First-principles data

BEEF-vdW run on ordered TiTa0.75Nb0.25C2 in P-1, neutral niobium antisite on the tantalum site (Nb_Ta) (site 1 of 2), 32-atom cell, from the pure elements (remark: doubtful: it includes the strain energy of another functional's geometry) finished: ΔE_f = 0.17 eV
r2SCAN+SOC run on Au1 In2 Pd1 in P4/mmm, (110) slab, 9.4 Å film (remark: doubtful: the k-mesh, or the interpolation on it, may be too coarse) finished: electron work function = 4.45 eV
rVV10 run on Zr2SSe3 in Pmn21, sheet, 1 layer finished: cleavage energy E_cl = 0.36 J/m²
HSE06 hybrid DFT run on Si7 Sn5 in Pmm2, antimony replacing silicon (Sb_Si) (site 3 of 7), 1 in 14 finished: computed energy separation between the highest filled and lowest empty states = 0.000 eV
HSE06 hybrid DFT run on ScCoC2 in P4/nmm, (100) surface, 15.0 Å film finished: computed bandgap energy = 0.00 eV
HSE06 hybrid DFT run on Ga3 Ni1 Sn2 Y3 in P-62m, (10-10) slab, 6.2 Å film (remark: doubtful: it includes the strain energy of another functional's geometry) finished: surface energy per unit area = 0.91 J/m²
vdW-DF2 run on Co2 Sc2 Zn1 in Immm, (100) slab, 7.9 Å film finished: electron work function = 3.55 eV
optB88-vdW run on CuAl2-type Cr2B finished: density of states within about 0.4 eV of the Fermi energy = 0.848 states/eV per atom
DFT (PBEsol) run on Al2 O1 Sc6 in Fm-3m, (111) slab, 20.2 Å film finished: density of states within about 0.2 eV of the Fermi energy = 1.073 states/eV per atom
DFT-LDA run on In3 Te1 in R-3m, (11-20) slab, 6.2 Å film (remark: doubtful) finished: electron work function = 4.21 eV
HSE03+SOC run on CsKZnSn in Ama2, (010) surface, 12.3 Å film (remark: doubtful: the gap is so narrow that the bands may be crossed or inverted) finished: computed direct band gap = 0.072 eV
mBEEF run on N2 Ti1 Zr2 in C2/m, (100) slab, 9.2 Å film finished: density of states within about 0.2 eV of the Fermi energy = 0.801 states/eV per atom
DFT (PBEsol) run on Br6 Cs2 Na1 Ti1, (110) film, about 8 Å thick, with Cl for the outermost Br finished: maximum site-projected spin moment = 0.814 μ_B
vdW-DF-cx run on K3 Sb2 in C2/c finished: density of states within about 0.2 eV of the Fermi energy = 0.786 states/eV per atom
DFT (PBEsol) run on Sc1 Sn1 Sr1 in P4/nmm finished: elastic stiffness c33 = 57.22 GPa, elastic stiffness c44 = 20.05 GPa, polycrystalline Poisson's ratio ν (Hill average) = 0.280, v_L (polycrystal) = 3.872 km s⁻¹, transverse acoustic velocity v_T in polycrystalline form = 2.142 km s⁻¹, Debye temperature (elastic) = 227.4 K
r2SCAN meta-GGA run on Co1 Ge1 Zr2 in P21/m, (001) slab, 6.9 Å film finished: density of states within about 0.2 eV of the Fermi energy = 0.853 states/eV per atom
HISS run on Ga1 Hf3 N1 in Cmcm, (110) slab, 12.7 Å film finished: electron work function = 3.49 eV
DFT (PBEsol) run on Fe2Co5Ni5 in C2/m, neutral Ni-on-Co antisite (next to 5 Co, 2 Fe and 5 Ni), 36-atom cell finished: density of states within about 0.4 eV of the Fermi energy = 1.049 states/eV per atom, near-E_F spin polarization = -56.31 %, net spin magnetic moment per cell = 48.77 μ_B, maximum site-projected spin moment = 2.691 μ_B
rVV10 run on Hf2 Pt1 S4 Se2 in P3m1, neutral selenium antisite on the sulfur site (Se_S) (site 1 of 4), 36-atom cell, from the pure elements finished: ΔE_f = 0.65 eV
r2SCAN meta-GGA run on ordered Hf0.5Ti0.5Ni in P21/m, (100) slab, 14.2 Å film finished: density of states within about 0.2 eV of the Fermi energy = 0.668 states/eV per atom
MEAM (force field) run on Mn1 Ni3 in R-3m, (0001) slab, 10.1 Å film finished: surface energy per unit area = 1.54 J/m²
r2SCAN meta-GGA run on Cs2 Pd1 Sb2 in C2/c, iridium replacing palladium (Ir_Pd), 1 in 6 finished: net spin magnetic moment per cell = 1 μ_B, maximum site-projected spin moment = 0.604 μ_B
MACE-MPA-0 (machine-learned potential) run on O12 Ta2 Y5 in C2/m finished: ΔH_f = -3.48 eV/atom
HSE12s run on In1 S1, germanium replacing indium (Ge_In) in a sheet, 1 in 18 finished: computed width of the largest electronic gap close to E_F = 1.784 eV, maximum site-projected spin moment = 0.123 μ_B